Computed values

Within r2SCAN meta-GGA, Sr2Pt3AuAs4 [P-4m2] is found to have a formation energy of -0.8 eV/atom.

Within r2SCAN meta-GGA, TiNb2AlB8 [P6/mmm] is found to have a formation energy of -0.7 eV/atom.

Cr6RhIr5 [Immm] was studied in r2SCAN meta-GGA, where its formation energy equals -0.2 eV/atom.

FeRhIr2 [P4/mmm] was studied in r2SCAN meta-GGA, where its formation energy equals -0.1 eV/atom.

Within r2SCAN+rVV10, NaCuZn2Cl6 [C2/c] is found to have a formation energy of -1.4 eV/atom.

Within r2SCAN meta-GGA, Ca2LaGaO [P4/mmm] is found to have a formation energy of -1.5 eV/atom.

CaMgIrGe2 [I-4m2] was studied in r2SCAN meta-GGA, where its formation energy equals -0.5 eV/atom.

Within r2SCAN meta-GGA, Ra3Ge2B6O16 [P-1] is found to have a formation energy of -2.7 eV/atom.